Computed values

Within r2SCAN+U, LaVO3 [Imma, orthorhombic] is found to have a quadrupole coupling size (V) of 7.53 MHz and a highest NQR line (V) of 1.46 MHz.